DFT results

* Sc$_2$AlF$_9$ in P$\bar{3}$m1, #164, biaxially strained by -1.6% in the (0001) plane: HSE06 volume per atom 14.6 A^3/atom
* MgIrAgIn in F$\bar{4}$3m, #216: r2SCAN volume per atom 17.0 A^3/atom